{"formula": "TlMgYCl6", "sg": "P312", "xc": "vdW-DF2", "bulk modulus B [GPa]": 20}
{"formula": "WNi2", "sg": "P6/mmm", "xc": "PBEsol", "bulk modulus B [GPa]": 281}
{"formula": "orthorhombic Pd4 Ta1 V5", "sg": "Cmmm, no. 65", "xc": "PET-MAD-S 1.6 (machine-learned potential)", "bulk modulus B [GPa]": 168}
{"formula": "Cu2TiSe3", "sg": "C2/m", "xc": "PET-OMat-S (machine-learned potential)", "bulk modulus B [GPa]": 48}